DFT results

Calculations on an ordered monolayer of the alcohol C12H26O (R-OH → RO* + ½ H2, R = dodecyl) on bare (100) surface of TiN (4.48 molecules per nm², 2 per cell) with BEEF-vdW on rev-vdW-DF2 geometries (remark: this kind of calculation missed its lab check; such changes were mostly too negative) yield a WF shift vs. uncoated substrate of 0.23 eV.